Relaxed structures from a DFT study of Al on Hf's site in a stack of amorphous HfO2 and amorphous SiO2 between TiN(001) electrodes with 1.7 more O per nm²

They can include metastable forms and reference structures, such as a clean host or a free molecule. Learned potentials proposed many of the starting structures, and made any amorphous part.

A periodic cell (AlHf34N65O122Si24Ti65), relaxed in HSE06:
311
Lattice="10.79 0 0 0 10.79 0 -0.2897 2.055 31.5144" pbc="T T T"
N 10.57 1.139 0.034
N 1.437 3.574 0.035
N 6.382 0.288 0.068
N 3.926 1.941 0.069
N 8.065 2.754 0.142
N 5.545 4.427 0.059
N 9.705 5.287 0.123
N 7.198 6.856 0.135
N 0.57 7.725 0.053
N 4.675 8.55 0.109
N 8.872 9.409 0.063
N 2.262 10.238 0.094
Ti 4.326 10.62 0.12
Ti 5.962 2.3 0.214
Ti 3.482 4.034 0.184
Ti 1.045 5.709 0.187
Ti 5.071 6.498 0.188
Ti 2.646 8.123 0.186
N 8.477 0.692 2.123
Ti 10.575 1.085 2.113
N 1.818 1.52 2.109
Ti 3.859 1.913 2.145
Ti 8.131 2.749 2.134
N 10.135 3.181 2.095
N 3.485 4 2.147
N 7.641 4.816 2.123
N 0.98 5.665 2.135
Ti 3.067 6.067 2.114
N 5.151 6.5 2.148
Ti 7.254 6.911 2.132
N 9.297 7.337 2.111
N 2.636 8.167 2.136
N 6.814 8.991 2.091
N 0.154 9.827 2.076
Ti 2.214 10.306 2.146
N 4.326 10.645 2.139
Ti 6.416 0.286 2.17
N 5.986 2.345 2.154
Ti 1.37 3.509 2.173
Ti 5.628 4.433 2.202
Ti 9.642 5.262 2.152
Ti 0.515 7.796 2.186
Ti 4.776 8.583 2.192
Ti 8.86 9.401 2.157
N 10.544 1.113 4.241
Ti 5.978 2.299 4.196
N 8.059 2.768 4.241
N 1.412 3.588 4.23
Ti 3.48 4.031 4.227
N 5.556 4.423 4.248
N 9.709 5.244 4.228
Ti 1.042 5.704 4.208
Ti 5.095 6.52 4.225
N 7.231 6.909 4.245
N 0.568 7.754 4.224
N 4.737 8.578 4.246
Ti 6.851 9.029 4.205
N 8.893 9.407 4.229
Ti 0.136 9.811 4.232
N 6.407 11.048 4.247
Ti 8.428 0.723 4.336
Ti 1.857 1.514 4.324
N 3.889 1.935 4.265
Ti 10.126 3.191 4.292
Ti 7.618 4.794 4.3
N 3.077 6.09 4.263
Ti 9.332 7.294 4.313
Ti 2.616 8.135 4.262
N 2.237 10.245 4.253
Ti 4.361 10.656 4.268
N 5.979 2.339 6.341
Ti 1.362 3.567 6.31
N 3.478 4.021 6.316
Ti 5.595 4.456 6.288
Ti 9.674 5.271 6.295
N 5.153 6.5 6.312
Ti 0.591 7.779 6.277
N 2.673 8.168 6.343
Ti 4.79 8.551 6.298
Ti 8.872 9.375 6.304
N 4.32 10.648 6.35
Ti 6.392 11.038 6.322
N 8.479 0.682 6.362
Ti 10.591 1.085 6.356
N 1.824 1.535 6.373
Ti 3.858 1.97 6.414
Ti 8.062 2.774 6.37
N 10.111 3.18 6.398
N 7.64 4.837 6.381
N 0.994 5.685 6.351
Ti 3.138 6.075 6.42
Ti 7.182 6.905 6.383
N 9.3 7.324 6.388
N 6.83 8.996 6.392
N 0.167 9.818 6.392
Ti 2.239 10.277 6.361
N 5.541 4.431 8.344
Ti 4.421 10.583 8.319
Ti 8.411 0.693 8.395
Ti 1.789 1.551 8.403
Ti 5.966 2.33 8.415
Ti 10.142 3.276 8.421
N 1.379 3.627 8.414
Ti 3.474 4.049 8.356
Ti 7.607 4.735 8.441
N 9.717 5.238 8.399
Ti 0.968 5.715 8.425
Ti 5.157 6.542 8.376
Ti 9.387 7.28 8.435
N 0.591 7.769 8.414
Ti 2.628 8.177 8.39
N 4.799 8.599 8.363
N 8.913 9.398 8.384
N 6.393 11.047 8.443
N 10.561 1.101 8.515
N 3.889 1.93 8.51
N 3.085 6.106 8.527
N 7.24 6.915 8.516
Ti 0.096 9.753 8.46
N 8.052 2.758 8.58
Ti 6.883 9.087 8.615
N 2.295 10.248 8.619
O 8.501 0.696 10.421
O 5.899 2.441 10.397
O 2.921 8.109 10.375
O 0.252 9.915 10.428
O 3.163 4.042 10.523
O 7.58 4.762 10.457
O 1.039 5.82 10.52
O 5.202 6.492 10.473
O 9.232 7.127 10.499
O 1.71 1.892 10.557
O 10.128 3.055 10.647
O 7.13 8.937 10.558
Hf 3.885 2.096 10.654
Hf 3.276 6.14 10.691
Hf 7.191 6.78 10.724
Hf 7.818 2.735 10.981
Hf 10.598 1.02 11.056
Hf 2.177 9.804 11.097
O 3.94 10.882 11.282
Hf 1.083 3.962 11.41
Hf 10.492 7.108 12.006
Hf 7.893 10.239 12.059
O 1.422 8.188 12.326
O 6.82 1.213 12.519
O 1.271 11.107 12.502
O 9.346 1.128 12.607
O 4.161 2.318 12.629
O 10.553 5.077 12.627
O 2.585 5.498 12.594
O 9.335 8.883 12.711
O 8.042 3.54 12.834
O 7.127 6.73 12.796
O 6.136 9.594 13.006
O 5.074 4.764 13.108
O 1.571 3.077 13.312
Hf 4.904 11.31 13.3
Hf 6.88 4.867 13.824
O 4.11 7.686 13.823
Hf 3.503 3.893 13.876
Hf 2.234 7.143 13.853
O 10.586 7.134 14.087
Hf 6.049 7.915 14.134
Hf 8.04 1.887 14.192
O 3.306 10.353 14.245
Hf 1.8 1.046 14.332
O 8.313 10.574 14.501
Hf 10.522 4.66 14.624
Hf 9.803 9.009 14.734
O 3.641 1.992 14.912
O 9.889 2.748 14.858
O 6.535 3.203 14.922
O 1.677 5.509 15.048
O 0.226 10.693 15.044
O 5.986 11.557 15.016
O 8.642 5.326 15.118
O 6.151 6.194 15.282
O 1.738 8.373 15.405
O 7.973 8.195 15.454
O 4.178 4.203 15.818
O 5.496 9.042 15.792
Hf 3.511 9.199 16.109
O 1.286 2.032 16.216
Hf 5.191 2.268 16.246
Hf 7.114 10.269 16.26
O 8.111 1.732 16.375
Hf 10.179 1.193 16.5
O 3.463 6.999 16.494
O 10.221 7.894 16.64
O 10.592 5.344 16.737
Hf 4.973 5.698 16.822
Hf 8.57 6.559 16.753
Hf 1.323 6.802 16.771
O 3.122 10.886 16.947
O 9.108 10.218 17.004
O 6.295 3.696 17.535
O 6.071 11.513 17.573
Al 8.087 3.021 17.749
O 6.733 6.668 17.76
O 9.862 2.675 17.882
Hf 2.162 1.538 17.99
O 4.058 2.536 18.098
O 1.404 8.452 18.137
O 0.484 11.048 18.073
O 6.96 9.275 18.19
O 8.594 4.776 18.263
Hf 10.231 9.198 18.362
O 4.093 8.926 18.485
Hf 0.019 4.291 18.563
O 1.548 5.786 18.562
O 4.444 6.12 18.73
O 9.149 7.352 18.927
O 1.514 3.157 19.031
Hf 5.696 7.877 19.049
O 7.485 2.119 19.203
Hf 5.607 3.05 19.329
Hf 6.986 10.925 19.34
Hf 2.462 9.135 19.657
O 8.961 10.307 19.934
O 2.712 11.267 19.886
Hf 8.337 5.872 20.035
Hf 2.867 5.682 20.051
O 5.297 11.972 20.175
O 0.406 9.278 20.34
O 6.933 4.289 20.517
O 10.104 4.741 20.508
O 4.495 4.447 20.628
O 6.212 6.654 20.637
O 2.998 7.537 20.626
O 6.244 9.356 20.625
Si 3.887 11.643 20.928
Si 10 10.016 21.172
Si 5.814 5.204 21.271
O 1.663 5.087 21.527
O 4.11 10.22 21.688
O 3.705 2.096 21.942
Si 0.232 4.509 21.916
O 10.587 11.303 21.914
O 8.344 6.184 21.971
Si 5.654 9.778 22.069
O 0.312 2.949 22.307
O 9.307 9.069 22.287
O 6.503 11.078 22.559
O 5.682 5.132 22.86
Si 0.407 1.521 23.011
O 10.314 5.183 23.203
O 5.613 8.694 23.25
Si 8.865 5.872 23.449
O 1.939 11.902 23.371
Si 3.34 1.877 23.536
O 6.543 2.754 23.514
O 0.626 8.407 23.657
Si 9.801 8.617 23.774
Si 6.202 12.009 23.875
Si 6.376 4.277 24.065
O 3.166 9.151 24.06
O 9.06 7.27 24.231
O 4.597 11.841 24.151
O 7.833 4.935 24.294
O 10.448 12.146 24.43
O 3.179 3.179 24.471
Si 4.597 8.53 24.497
O 4.327 6.975 24.832
Si 1.74 8.839 24.751
O 9.532 9.758 24.88
O 7.069 11.479 25.089
O 5.397 4.235 25.36
O 1.228 10.178 25.474
Si -0.235 10.88 25.461
Si 3.853 3.896 25.78
O 1.958 7.632 25.812
O 5.12 9.171 25.888
O 2.978 5.21 26.109
Si 3.295 6.764 26.087
Si 7.163 11.572 26.711
O 7.869 2.198 27.018
O 10.268 11.339 26.951
O 3.763 3.094 27.167
O 7.884 10.205 27.196
O 5.637 11.702 27.24
O 4.014 7.351 27.424
Si 4.925 8.704 27.454
O 8.238 4.804 27.646
O 8.698 7.492 27.666
O 1.704 12.423 27.673
O 10.184 2.986 27.862
Si 8.59 3.255 28.021
Si 7.918 8.873 28.146
Si 0.125 12.342 28.054
O 6.334 8.451 28.156
O 4.18 9.864 28.325
Si 2.841 2.529 28.388
Si 8.557 6.118 28.579
Si 5.005 11.248 28.656
O 3.931 12.372 29.233
O 2.11 3.502 29.427
O 8.104 2.918 29.519
O 9.81 5.648 29.51
O 8.662 9.276 29.52
O -0.071 11.794 29.538
O 7.353 6.501 29.601
O 6.225 11.035 29.643
Ti 8.153 2.778 31.326
Ti 1.663 3.585 31.279
Ti 9.909 5.268 31.322
Ti 8.984 9.334 31.309
Ti 7.27 6.831 31.39
Ti -0.165 11.848 31.377
N 2.78 8.141 31.475
Ti 6.533 11.114 31.486

A periodic cell (Hf35N65O122Si24Ti65), relaxed in HSE06:
311
Lattice="10.79 0 0 0 10.79 0 -0.2897 2.055 31.5144" pbc="T T T"
N 10.564 1.141 0.032
N 1.415 3.573 0.034
N 6.368 0.287 0.067
N 3.906 1.944 0.074
N 8.036 2.751 0.143
N 5.523 4.424 0.051
N 9.687 5.287 0.118
N 7.177 6.862 0.129
N 0.552 7.727 0.051
N 4.657 8.547 0.096
N 8.849 9.413 0.067
N 2.233 10.24 0.087
Ti 4.306 10.625 0.132
Ti 5.943 2.307 0.21
Ti 3.463 4.025 0.184
Ti 1.022 5.709 0.182
Ti 5.054 6.499 0.186
Ti 2.624 8.123 0.18
N 8.456 0.693 2.121
Ti 10.553 1.088 2.117
N 1.798 1.518 2.11
Ti 3.827 1.902 2.144
Ti 8.117 2.745 2.129
N 10.114 3.179 2.088
N 3.462 3.999 2.14
N 7.618 4.815 2.116
N 0.96 5.665 2.127
Ti 3.046 6.073 2.114
N 5.128 6.497 2.14
Ti 7.227 6.915 2.124
N 9.275 7.338 2.104
N 2.613 8.168 2.131
N 6.792 8.992 2.095
N 0.133 9.825 2.077
Ti 2.201 10.3 2.139
N 4.304 10.644 2.142
Ti 6.383 0.284 2.165
N 5.963 2.341 2.151
Ti 1.347 3.512 2.168
Ti 5.611 4.427 2.197
Ti 9.619 5.257 2.153
Ti 0.499 7.796 2.179
Ti 4.75 8.588 2.187
Ti 8.836 9.401 2.154
N 10.524 1.11 4.238
Ti 5.951 2.303 4.206
N 8.034 2.765 4.239
N 1.386 3.582 4.225
Ti 3.45 4.019 4.216
N 5.53 4.422 4.244
N 9.686 5.246 4.219
Ti 1.017 5.701 4.204
Ti 5.071 6.51 4.195
N 7.204 6.905 4.236
N 0.546 7.754 4.216
N 4.712 8.574 4.245
Ti 6.823 9.018 4.234
N 8.868 9.406 4.218
Ti 0.115 9.812 4.235
Ti 4.332 10.662 4.237
N 6.382 11.047 4.247
Ti 8.403 0.712 4.329
Ti 1.832 1.51 4.327
N 3.864 1.934 4.262
Ti 10.103 3.189 4.286
Ti 7.596 4.804 4.29
N 3.053 6.086 4.259
Ti 9.308 7.297 4.297
Ti 2.596 8.14 4.257
N 2.211 10.246 4.257
Ti 10.543 1.084 6.346
N 5.95 2.339 6.333
Ti 1.335 3.57 6.305
N 3.451 4.016 6.306
Ti 5.565 4.453 6.278
Ti 9.649 5.257 6.273
N 0.97 5.68 6.339
N 5.127 6.5 6.299
Ti 0.577 7.776 6.271
N 2.649 8.165 6.331
Ti 4.745 8.552 6.292
Ti 8.863 9.381 6.291
Ti 6.376 11.034 6.33
N 8.446 0.682 6.36
N 1.796 1.533 6.37
Ti 3.85 1.969 6.421
Ti 8.021 2.775 6.391
N 10.082 3.176 6.388
N 7.612 4.832 6.361
Ti 3.12 6.072 6.412
Ti 7.147 6.893 6.389
N 9.275 7.319 6.373
N 6.803 8.991 6.387
N 0.144 9.817 6.382
Ti 2.211 10.269 6.374
N 4.296 10.646 6.355
Ti 3.445 4.035 8.344
N 5.51 4.433 8.337
Ti 4.406 10.588 8.342
Ti 8.379 0.676 8.393
Ti 1.762 1.554 8.393
Ti 5.917 2.32 8.401
Ti 10.113 3.271 8.4
N 1.348 3.625 8.414
Ti 7.581 4.759 8.411
N 9.689 5.235 8.381
Ti 0.928 5.709 8.395
Ti 5.133 6.523 8.374
Ti 9.368 7.279 8.415
N 0.569 7.763 8.406
Ti 2.613 8.175 8.372
N 4.762 8.589 8.36
N 8.89 9.391 8.376
Ti 0.057 9.742 8.438
N 10.535 1.1 8.52
N 3.847 1.921 8.515
N 3.052 6.101 8.494
N 7.22 6.904 8.506
Ti 6.849 9.062 8.512
N 6.365 11.05 8.461
N 8.018 2.752 8.586
N 2.265 10.241 8.649
O 8.508 0.69 10.444
O 5.831 2.477 10.434
O 2.884 8.091 10.385
O 0.201 9.898 10.421
O 3.12 4.036 10.531
O 7.565 4.773 10.451
O 1.011 5.81 10.523
O 5.18 6.478 10.5
O 9.23 7.111 10.486
O 7.145 8.914 10.548
O 1.662 1.921 10.555
O 10.09 3.056 10.637
Hf 3.25 6.126 10.628
Hf 3.844 2.11 10.65
Hf 7.168 6.796 10.671
Hf 7.767 2.776 10.875
Hf 10.58 1.009 11.017
Hf 2.158 9.811 11.003
O 3.956 10.854 11.181
Hf 1.029 3.943 11.349
Hf 10.477 7.073 11.981
Hf 7.903 10.147 11.993
O 1.379 8.184 12.343
O 6.82 1.139 12.447
O 1.294 11.106 12.446
O 10.513 5.058 12.59
O 2.669 5.54 12.593
O 9.425 1.091 12.664
O 3.884 2.164 12.704
O 9.362 8.808 12.704
O 7.962 3.481 12.801
O 7.135 6.674 12.801
O 6.102 9.514 12.896
O 5.1 4.477 13.132
Hf 4.942 11.219 13.158
O 1.426 3.153 13.392
Hf 6.848 4.855 13.778
Hf 2.29 7.172 13.806
Hf 3.397 3.926 13.944
O 4.129 7.801 13.93
Hf 8.075 1.766 14.048
O 10.511 6.993 14.137
Hf 1.814 1.093 14.247
Hf 6.146 7.933 14.165
O 3.326 10.418 14.198
O 8.211 10.407 14.375
Hf 10.639 4.79 14.594
Hf 9.805 8.994 14.716
O 5.944 11.656 14.918
O 9.689 2.987 15
O 1.807 5.503 15.004
O 0.183 10.74 14.956
O 3.512 2.115 15.058
O 6.794 3.255 15.14
O 6.051 6.178 15.186
O 8.57 5.231 15.449
O 8.016 8.116 15.433
O 1.72 8.375 15.363
O 4.228 4.277 15.802
O 5.561 9.117 15.758
Hf 3.55 9.215 15.925
O 8.224 1.476 16.169
O 1.291 1.962 16.201
Hf 5.123 2.323 16.238
Hf 7.14 10.365 16.262
Hf 10.265 1.106 16.547
O 3.498 7.099 16.538
Hf 8.242 3.535 16.699
O -0.027 5.343 16.725
O 10.322 7.925 16.684
Hf 1.42 6.846 16.823
Hf 5.011 5.763 16.855
Hf 8.634 6.742 16.899
O 3.164 10.798 16.937
O 9.17 10.123 16.951
O 6.253 3.895 17.498
O 6.141 11.662 17.526
O 9.872 2.786 17.68
O 6.721 6.792 17.663
Hf 2.277 1.515 17.96
O 4.109 2.527 18.074
O 0.512 11.043 18.101
O 8.689 4.982 18.225
O 1.457 8.424 18.24
O 6.974 9.372 18.154
Hf 10.308 9.222 18.415
Hf 0.092 4.283 18.56
O 1.64 5.745 18.598
O 4.17 8.996 18.711
O 4.488 6.226 18.765
O 1.491 3.06 19
O 9.12 7.458 18.967
Hf 5.772 7.945 19.084
O 7.55 2.1 19.269
Hf 5.839 3.049 19.291
Hf 7.036 10.986 19.365
Hf 2.518 9.131 19.779
O 9.003 10.323 19.947
O 2.722 11.297 19.886
Hf 2.958 5.692 20.101
Hf 8.433 5.905 20.11
O 5.314 11.995 20.144
O 0.428 9.289 20.399
O 7.058 4.314 20.532
O 10.172 4.762 20.518
O 4.609 4.459 20.604
O 6.331 6.658 20.621
O 6.337 9.38 20.657
O 2.993 7.513 20.752
Si 3.917 11.679 20.904
Si 10.007 10.022 21.21
Si 5.904 5.213 21.265
O 1.737 5.028 21.539
O 4.143 10.239 21.654
O 3.731 2.111 21.942
Si 0.291 4.502 21.937
O 8.43 6.216 22.027
O 10.586 11.301 21.965
Si 5.689 9.812 22.069
O 0.313 2.942 22.315
O 9.298 9.068 22.311
O 6.521 11.121 22.556
O 5.765 5.164 22.855
Si 0.425 1.527 23.04
O 10.388 5.19 23.228
O 5.633 8.732 23.252
O 1.962 11.916 23.378
Si 3.364 1.893 23.532
O 6.574 2.779 23.533
Si 8.941 5.876 23.506
O 0.65 8.458 23.646
Si 9.825 8.636 23.795
Si 6.223 12.033 23.883
Si 6.42 4.302 24.08
O 3.186 9.191 24.061
O 4.618 11.859 24.154
O 7.888 4.94 24.323
O 9.133 7.273 24.287
O 3.208 3.2 24.46
Si 4.614 8.56 24.495
O 10.477 12.173 24.465
O 4.338 7.002 24.816
Si 1.761 8.873 24.75
O 9.549 9.78 24.892
O 7.085 11.486 25.092
O 5.418 4.27 25.357
O 1.245 10.198 25.494
Si -0.219 10.897 25.485
Si 3.872 3.918 25.772
O 1.97 7.651 25.793
O 5.137 9.188 25.89
O 2.99 5.231 26.089
Si 3.307 6.784 26.07
Si 7.167 11.579 26.716
O 7.87 2.205 27.02
O 10.266 11.344 26.972
O 3.766 3.117 27.159
O 7.882 10.21 27.199
O 5.637 11.714 27.233
O 4.019 7.365 27.412
Si 4.928 8.719 27.454
O 8.226 4.811 27.646
O 8.69 7.498 27.67
O 1.699 12.447 27.665
O 10.18 3 27.868
Si 8.584 3.265 28.028
Si 0.124 12.36 28.064
O 6.33 8.463 28.165
Si 7.915 8.88 28.153
O 4.173 9.879 28.314
Si 2.84 2.548 28.378
Si 8.545 6.123 28.582
Si 4.996 11.263 28.648
O 3.925 12.387 29.22
O 2.106 3.518 29.419
O 8.094 2.923 29.522
O 9.797 5.648 29.509
O 8.657 9.285 29.524
O -0.074 11.806 29.543
O 7.34 6.504 29.6
O 6.217 11.046 29.634
Ti 8.127 2.772 31.331
Ti 1.628 3.582 31.263
Ti 9.896 5.269 31.324
Ti 8.969 9.338 31.318
Ti 7.252 6.833 31.391
Ti -0.169 11.857 31.382
N 2.758 8.138 31.473
Ti 6.512 11.11 31.474
